Simulation summary

We ran r2SCAN on In-doped Si3Ge (P-4m2, 6.25% of Ge sites substituted, 7.5×10²⁰ cm⁻³) (ordered alloy, periodic array of neutral dopants, at the undoped r2SCAN lattice, no spin-orbit coupling) (remark: the same calculation in HSE06 missed its lab check) and found that its theoretical host band gap change from the same number of free holes alone (jellium countercharge, no dopant atoms) is 0.016 eV, its optical effective mass of the undoped host with the same number of holes in a jellium background is 0.345 m_e and its unscreened plasmon energy of the undoped host at matched hole density in a homogeneous neutralizing background is 1.74 eV. When the reaction O-[C5H15N2Si]* + MoO2Cl2 → O-MoO2Cl* + [C5H15N2Si]Cl at a full inhibitor layer of tris(dimethylamino)(methyl)silane (bound by SiMe(NMe2)3 + H* → SiC5H15N2* + C2H7N; 1.8 per nm²), less one molecule per cell, on amorphous Al2O3 surface with an OH density of 7.2 nm⁻² (1.11 nm² cell) is calculated with rev-vdW-DF2//r²SCAN+rVV10 (remark: not checked against measurements; one patch of a glass that a learned potential made; the slab has a lower form), the energy change of reaction from isolated reactants to adsorbed products is -0.36 eV and the ΔE_rxn (separated reactants → separated products) is 0.31 eV.